When the gas-phase reaction CH3NCNCH3 → CH3NCN + CH3 is calculated with ωB97M-V//PBE0-D3(BJ), the reaction enthalpy ΔrH at T = 298 K is 292.6 kJ/mol.
We ran r2SCAN with HSE06 band edges on Ba on Hf's site in HfO2 (space group Pca21) (in the growth that favours it most, with chemical potentials relative to the elements of -5.8 eV for Ba and -9.15 eV for Hf) (remark: not converged with the cell's size; not checked against measurements) and found that its ΔEf(q = 0) with the Fermi energy at the VBM is 5.93 eV, its ΔEf(q = -2) with the Fermi energy at the VBM is 8.54 eV and its defect formation energy at mid-gap is 2.46 eV.